Calculated properties

[r2SCAN+U] MnFeO(BO3) [Pnma]: calculated minimum vertical gap between the valence and conduction bands = 0.77 eV
[DFT (r2SCAN)] LiTlHfSe3 [Cmcm]: net spin moment = 0.00 μB/atom
[r2SCAN+rVV10] CsInS2 [R-3m]: net spin moment = 0.00 μB/atom
[DFT (r2SCAN)] Os6Be4Si5 [Fmmm]: crystallographic density Dx = 12.41 g cm⁻³, atomisation energy per atom = 6.22 eV/atom, N(EF) = 0.237 per eV per atom